Formula & Space group & Case & Method & Mean outward shift of the defect site's first shell of neighbours [Å] & Largest shift of a host atom [Å] \\
\hline
In$_{2}$NiPt$_{3}$La$_{2}$ & P3m1, #156 & neutral antisite In on the Ni sublattice (In$_{Ni}$), calculated in a cell of 32 atoms & r2SCAN & 0.051 & 0.297 \\
TaGe2 & P3212 & neutral Ta vacancy, 27-atom cell & r2SCAN & -0.058 & 0.148 \\